Within MS-B86bl, tetragonal Br6 Ge1 K2 [I4/m, tetragonal] is found to have a V/N of 36.3 A^3/atom.
Within PBEsol, A15 V<sub>3</sub>Ga (spin polarisation off) is found to have a lattice parameter along the a axis of 4.724 Å, a ρ<sub>calc</sub> of 7.010 g/cm³ and a mean distance to the closest neighbouring atom of 2.432 Å. When V3Ga (A15, Pm-3n) is measured, a = 4.817 Å. When V3Ga (Pm-3n) is measured, the density is 6.64 g/cm³ (x-ray lattice parameters).
Within PBEsol, orthorhombic As1 K1 La1 [Imm2, orthorhombic] is found to have a V/N of 30.3 A^3/atom.
Within PET-MAD-S 1.6 (machine-learned potential), triclinic Hg3 Pb2 Rb2 S8 [P-1, triclinic] (remark: without LO-TO splitting) is found to have a highest-frequency Γ mode without LO–TO splitting of 342 cm⁻¹.